First-principles data

A (1 0 0) slab of tetragonal Na2TlNbO4 in I-42m, #121 (thickness t = 14.7 Å) was studied in PBEsol, where its ionization energy equals 6.15 eV.